Computed values

r2SCAN+rVV10 gives the reaction OMe* + H* → MeOH (ligand's removal by adsorbed hydrogen; following MeOH → OMe* + H*) on bare Ir(111) (1.02 nm² cell) (remark: not checked against measurements) an activation barrier from the start of the path of 0.50 eV, a reverse activation barrier measured from the adsorbed final state of 0.80 eV and an overall barrier height, largest energy difference between any state and a later, higher one, counting desorption of 0.84 eV.
detailed balance with unit sticking on optB88-vdW//rev-vdW-DF2 predicts that CH₂CHI on Rh(111) (remark: the same calculation in rev-vdW-DF2 missed its lab check on binding energies; some starts fell apart, so it may be short-lived) has a log10 of the rate constant for desorption in s⁻¹ at 200 °C of -3.6, a log10 of the rate constant for desorption in s⁻¹ at 300 °C of 0.0 and a log10 of the rate constant for desorption in s⁻¹ at 400 °C of 2.5.
LAK on r2SCAN geometries predicts that an In atom (bonded to 6 O; 3.67 Å from the defect) at an O vacancy (charge +2; the missing O was bonded to 1 In, 1 Ga and 2 Zn; nearest metals In at 2.4 Å, Zn at 2.4 Å, Ga at 2.6 Å, Zn at 3.0 Å and Zn at 3.2 Å) in amorphous InGaZnO₄ quenched at 270 K/ps (remark: such values missed their lab check, which had only other elements; a learned potential made the glass) has a ¹¹⁵In quadrupolar coupling constant C_Q of 97 MHz.
ωB97M-V/C-PCM//B3LYP-D4 predicts that the aqueous cleavage of the In-O bond of In(OH)2(H2O)-OGa(OH)2(H2O) (a cluster model of an oxide of In, Ga, Zn or Sn, such as IGZO or ITO) by HCl (3 further explicit waters, etchant at 1 mol/L, its parts already together, a path on which the metal first binds the new group) (remark: this method missed its lab check; the change with temperature is unreliable; the metal has fewer neighbors than in many solids, so may react far more easily than its film; the metal may hold too few waters; ωB97M-V's barriers on metals are below measured ones; forms with a further bridge, which can be much lower, were left out) has a log10 k (Eyring, per bond, k in s⁻¹, 80 °C, 1 M preassociated etchant) of 5.9.
rev-vdW-DF2//r2SCAN+rVV10 gives the reaction O-H* + MoO2Cl2 → O-MoO2Cl* + HCl (first ligand exchange) on hexagonal La₂O₃(0001) hydroxylated to 10.0 OH/nm² (periodic surface cell, 1.20 nm²) (remark: not checked against measurements) a reaction energy ΔE, separated reactants → separated products of -1.26 eV, an energy of the separated products relative to the separated reactants, at the best site found of -1.46 eV, an energy of the adsorbed products relative to the separated reactants, before desorption of -1.54 eV and an E_des of the gaseous product of 0.29 eV.
rev-vdW-DF2 gives the reaction CH2C(N)NH2* → CH2C(N)NH* + H* on Ni/Si-terminated NiSi(111) (remark: not checked against measurements) a reaction energy relative to isolated adsorbed species, without coadsorbate interactions of -0.37 eV.
r2SCAN-D4/SMD//B3LYP-D4 with no outer waters predicts that the aqueous conversion of [Pb(NH2OH)2(H2O)3]²⁺ (roughly square pyramidal, singlet, ligand bound by 1 O on N and 1 amine N, protonated at O on N and amine N) to [Pb(NH2OH)2(H2O)2]²⁺ (seesaw, singlet, ligand bound by 1 O on N and 1 amine N, protonated at O on N and amine N) (balanced by liquid water; ligand, in any protonation state: hydroxylamine) (remark: not checked against measurements) has a ΔG⦵ at 25 °C of -0.4 kJ/mol.
DD-PBE0 on HSE06 geometries gives the point defect B_Hf in monoclinic hafnium oxide [P2₁/c, No. 14] (charge 0, spin 1/2, about C1 symmetry, nucleus: B with 3 O at 1.37 to 1.40 Å and 1 Hf at 2.54 Å, part of the defect, 3.39 Å from the atom with the most spin) a ¹¹B Fermi contact term A_iso of -0.02 MHz, a ¹¹B anisotropic hyperfine constant b (A∥ = a + 2b) of 0.52 MHz, an e²qQ/h for ¹¹B of 3.44 MHz and a net spin within the atom's Voronoi cell of 0.000 electrons.
rev-vdW-DF2 predicts that the reaction Ti(CH3)* → Ti* + CH3* on Si-terminated TiSi(210) (axes b < c < a) has a d(Ti–C) at the transition state for the bond being cleaved of 3.54 Å, a modulus of the imaginary harmonic frequency of the transition structure on a rigid slab of 27 1/cm, a transition-state net Bader charge of the adsorbate of 0.24 e and a zero-point energy correction to the forward activation energy of -0.03 eV.
rev-vdW-DF2 on r2SCAN+rVV10 geometries predicts that one HF molecule on free-standing monolayer 1H-WSe2 with two Se vacancies, one in each face and as close as they can be (remark: r2SCAN+rVV10 missed its lab check on the few such cases measured; the molecule can also react with the sheet) has a physisorption energy E_phys (negative if exothermic) of -0.310 eV.
DFT (r2SCAN) predicts that an O atom (bonded to 4 In; 2.40 Å from the defect) at an O vacancy holding two H (charge 0; as two H on metals; the missing O was bonded to 4 In; nearest metals In at 2.0 Å, In at 2.2 Å, In at 2.3 Å, In at 2.6 Å and In at 3.7 Å) in In₂O₃ with an amorphous structure (remark: not checked against measurements; a learned potential made the glass; with the core hole its sign may differ) has an O 1s XPS binding energy shift (initial-state approximation) referenced to the mean of all O sites in the defect-free film of 0.18 eV and an O 1s BE shift (initial state only, same atom, defective minus pristine) of -0.09 eV.
transition-state theory on ωB97M-V//r2SCAN+rVV10 gives the reaction O-H* + HfCl4 → O-HfCl3* + HCl (first ligand exchange) on α-quartz SiO2(10-10) with 7.6 vicinal silanols per nm² (periodic surface cell, 1.31 nm²) (remark: r2SCAN+rVV10 missed its lab check on barriers; a lower path may exist) a log10 of the rate in s⁻¹ per unoccupied site for gas-phase reactant at 1 Torr crossing the barrier at 400 °C of 4.3, a lg(k/s⁻¹), adsorbed state → TS, at 100 °C of 4.9, a lg(k/s⁻¹), adsorbed state → TS, at 200 °C of 6.7, a lg(k/s⁻¹), adsorbed state → TS, at 300 °C of 7.9 and a lg(k/s⁻¹), adsorbed state → TS, at 400 °C of 8.8.
B2GP-PLYP-D3(BJ)//ωB97X-D3(BJ) gives dissociative ionization of gaseous SiF₂(OSiH₃) to SiF₂⁺ + SiH₃O + 2e⁻ by electron impact (remark: not checked against measurements) a thermochemical threshold E_th(0 K) of 14.39 eV.
PBEsol ΔSCF on r2SCAN+rVV10 geometries predicts that a C atom (bonded to 3 H and C; C-C 1.52 Å) of intact adsorbed GaEt3 on bare RuAl(110) (coverage 1.00 per nm²) (remark: its lab check passed, but had no case like this; partly dissociated, with a bond stretched by over 18%; at best metastable, as a reacted form is lower) has a binding energy of the C 1s photoemission line (zero at the Fermi level, calibrated using one measured line) of 284.42 eV.
B3LYP-D4/C-PCM predicts that the aqueous cleavage of the Si-O bond of Si(OH)3-OC2H5 (a cluster model of deposited SiO2) by HF2⁻ (3 further explicit waters, etchant at 1 mol/L, associative path) (remark: this method missed its lab check) has a rise in G at 25 °C evaluated between the same two points as the ωB97M-V barrier of 55.9 kJ/mol.
DFT (r2SCAN) gives an O atom (bonded to 2 In and 2 Zn; 2.57 Å from the defect) at an O vacancy holding one H (charge +1; as H on metal; the missing O was bonded to 1 In and 2 Zn; nearest metals Zn at 1.9 Å, In at 2.0 Å, Zn at 2.0 Å, In at 3.2 Å and Zn at 3.3 Å) in amorphous In-Zn oxide (In:Zn = 1:2) (remark: such values missed their lab check; a learned potential made the glass) a ¹⁷O quadrupole coupling constant (C_Q) of 2.17 MHz and an asymmetry parameter of the nuclear quadrupole interaction of 0.20.
PBEsol on r2SCAN geometries predicts that Co interstitial migration in hafnium (Hf) [P6₃/mmc, No. 194] (remark: the same calculation in r2SCAN missed its lab check; a lower path may be missing) has an energy of the highest transition state relative to the substitutional impurity of 0.52 eV.
HSE06 on r2SCAN+rVV10 geometries predicts that rocksalt-structured Al₀.₆₇Sc₀.₃₃N with substitutional Hf (12.5% of cation sites) and charge-compensating cation vacancies (4.17% of cation sites) (stress-free, Al₂₄Sc₁₆Hf₆N₄₈ SQS supercell, one configuration) (remark: not checked against measurements) has a valence-band maximum relative to that of the wurtzite phase, aligned at the anions of 0.48 eV and a ΔE_c relative to wurtzite (anion-aligned) of -1.53 eV.
scalar-relativistic r2SCAN predicts that an isolated pair of neutral Ni and Zn atoms (lowest electronic state found, classical scattering by the repulsive part of the potential, Zn striking Ni at rest, by laboratory energy) (remark: not checked against measurements) has a cross-section for nuclear stopping at an energy of 211 eV of 367 eV Å², a cross-section for nuclear stopping at an energy of 634 eV of 689 eV Å², a cross-section for nuclear stopping at an energy of 2114 eV of 1210 eV Å² and a cross-section for nuclear stopping at an energy of 6342 eV of 1870 eV Å².
transition-state theory on rev-vdW-DF2//r2SCAN+rVV10 gives the reaction [C11H19O2]* + Ru(EtCp)2 → EtCp* + [C11H19O2]Ru(EtCp) (Ru(EtCp)2 = bis(ethylcyclopentadienyl)ruthenium) at a full inhibitor layer of 2,2,6,6-tetramethyl-3,5-heptanedione (enol) (bound by Hthd + NH2* → C11H19O2* + NH3; 1.7 per nm²) on NH₂/NH-terminated amorphous Si₃N₄ (4.3 NH₂/nm², 4.3 NH/nm²) (1.16 nm² surface unit cell, gas-phase pressure of 10 Pa) (remark: not checked against measurements; from a constrained structure, not a true saddle; its edge-sharing tetrahedra may be unusually reactive; one patch of a glass that a learned potential made; the final products' energy is unknown; the slab has a lower form; with estimated vibrations) a log10(net TOF / s⁻¹) at 150 °C, without competing reactions of -118.3, a log10(net TOF / s⁻¹) at 250 °C, without competing reactions of -96.0 and a log10(net TOF / s⁻¹) at 350 °C, without competing reactions of -80.8.
rev-vdW-DF2 predicts that the reaction Si2* → 2 Si* on Si-terminated tetragonal WSi2(112) (remark: the saddle has no imaginary mode on a rigid slab; the surface itself rearranges) has a d(Si–Si) at the saddle point for the bond being cleaved of 3.15 Å, a transition-state net Bader charge of the adsorbate of 0.18 e and a zero-point energy correction to the forward activation energy of -0.02 eV.
HSE06-D3(BJ)//r2SCAN+rVV10 predicts that the reaction H* + H* → H2(g) (recombinative desorption) at neighbouring atoms of two dimers in one row (Ge-H and Ge-H) on H-covered Ge(001)-2×1, strained by −3.0% in its plane (2.41 nm² cell) (remark: r2SCAN+rVV10 missed its lab check on barriers) has a forward activation energy of 1.70 eV, a reverse activation barrier measured from the adsorbed final state of 0.02 eV and an overall barrier height, largest energy difference between any state and a later, higher one, counting desorption of 1.70 eV.
r2SCAN+rVV10 predicts that Be-doped rock-salt MgO (2 Be replacing Mg in 16 formula units) (single SQS, (001) film under +2% biaxial strain, space group P1) (remark: not checked against measurements) has a ΔE_strain relative to the unstrained structure of 11.9 meV per formula unit and a mean in-plane stress σ_∥ (tension positive) of 5.0 GPa.
transition-state theory on optB88-vdW//r2SCAN+rVV10 predicts that the reaction AlMe2(OiPr) → AlMe(OiPr)* + Me* (AlMe2(OiPr) = isopropoxodimethylaluminium) at a full inhibitor layer of bis(dimethylamino)dimethylsilane (bound by SiMe2(NMe2)2 → SiC6H17N2* + ½ H2; 1.9 per nm²) on clean (0001) facet of Ru (1.57 nm² surface unit cell, gas-phase pressure of 10 Pa) (remark: not checked against measurements; from a constrained structure, not a true saddle; the inhibitors move aside, over an unknown barrier; the product can fall back, so it assumes a further step that takes 1 s; the top may be a constrained point on the way into the layer; with estimated vibrations) has a log10(net TOF / s⁻¹) at 150 °C, without competing reactions of -4.3, a log10(net TOF / s⁻¹) at 250 °C, without competing reactions of -6.3 and a log10(net TOF / s⁻¹) at 350 °C, without competing reactions of -7.8.
HSE06 ΔSCF on r2SCAN geometries gives an O atom (neighbours Zn at 1.94 Å (which has 4 O), Zn at 1.95 Å (4 O), In at 2.02 Å (3 O); 2.99 Å from the defect) at an O vacancy holding one H (charge -1; as H on metal; the missing O was bonded to 3 In and 1 Ga; nearest metals In at 2.2 Å, In at 2.2 Å, Ga at 2.6 Å, In at 2.9 Å and In at 3.0 Å) in amorphous phase of In-Ga-Zn-O with 4:1:1 cation stoichiometry (remark: not checked against measurements; a learned potential made the glass; metals trap two of the electrons, and in HSE06 such forms are almost never as stable as charge +1; includes a lasting rearrangement of the glass; without the cell's charged background, about 0.2 eV higher per unit of positive charge) an O 1s core-level binding energy shift relative to the O average in the defect-free film of -0.55 eV.
PBEsol ΔSCF on r2SCAN geometries predicts that a nearest-neighbor Hᵢ–V_Al pair in alpha-alumina (charge -2, atom: O with 3 Al at 1.77 to 1.85 Å, 2.0 Å from the defect) (remark: such values missed their lab check) has an O 1s core-level shift (CLS) referenced to the ideal bulk crystal of -1.93 eV.
PBE0-D3(BJ)/SMD//B3LYP-D4 with no outer waters predicts that the aqueous equilibrium [Hf(HO2)(O2)(OH)3(H2O)]²⁻ + H2O2 ⇌ [Hf(HO2)2(O2)(OH)2]²⁻ + 2 H2O (ligand, in any protonation state: peroxide) (remark: not checked against measurements, and ωB97M-V/SMD's mean absolute error on binding constants is 8.1 log units) has a log K value for the reaction at 25 °C of 4.0.
RPBE on rescaled r2SCAN geometries gives a free-standing (11-20) slab, 1.78 nm thick, of molybdenum phosphide (MoP) [P-6m2, No. 187] (11 ML, T = 300 K, I ∥ [1-100]) (remark: not checked against measurements; functionals differ widely on its moments) a ballistic conductance per width G/W at -0.2 eV relative to the Fermi level of 7.94 G₀/nm, a ballistic conductance per width G/W at -0.1 eV relative to the Fermi level of 8.47 G₀/nm, a ballistic conductance per width G/W at +0.1 eV relative to the Fermi level of 7.96 G₀/nm and a ballistic conductance per width G/W at +0.2 eV relative to the Fermi level of 6.68 G₀/nm.
rev-vdW-DF2 predicts that Ti(CH3CH(CH3)OH)N adsorbed on N/Ti-terminated TiN(100) has an intra-adsorbate Ti–N bond length of 1.74 Å.
LAK on r2SCAN geometries predicts that an O atom (neighbours Zn at 1.94 Å (which has 4 O), Zn at 2.00 Å (4 O), Zn at 2.02 Å (4 O), Zn at 2.15 Å (5 O); 2.38 Å from the defect) with the most spin in its sphere at interstitial H (charge 0; as H on metal; nearest metals Zn at 1.7 Å, Zn at 1.7 Å, Zn at 2.6 Å, Zn at 3.3 Å and Ga at 3.4 Å) in amorphous phase of In-Ga-Zn-O with 1:3:6 cation stoichiometry (remark: a learned potential made the glass; the structure isn't a minimum in HSE06; this form is never the stable one in HSE06) has a Fermi contact coupling A_iso of ¹⁷O of -50.0 MHz, a smallest-magnitude principal component of the oxygen-17 hyperfine interaction of -5.0 MHz, a ¹⁷O hyperfine principal value (intermediate in magnitude) of -5.0 MHz and a ¹⁷O hyperfine principal value (largest in magnitude) of -142 MHz.
DFT (r2SCAN) gives an ordered alloy with B substituting for 1 of 32 Si atoms in silicon (Si) [Fd-3m, No. 227] (neutral Si₃₁B supercell, space group I-43m, uniaxial tension along [111], all other stress components relaxed) an ε_trans along [1-10] at ε_axial = +15% of -1.7 %, an ε_trans along [1-10] at ε_axial = +16.2% of -1.8 % and an ε_trans along [1-10] at ε_axial = +16.9% of -1.8 %.
optB88-vdW//rev-vdW-DF2 predicts that Al/Rh-terminated RhAl(110): AlH₃(N(CH₃)₃)* -> AlH₂(N(CH₃)₃)* + H* (remark: this method puts whole depositions too far uphill) has a reaction energy relative to isolated adsorbed species, without coadsorbate interactions of 0.00 eV.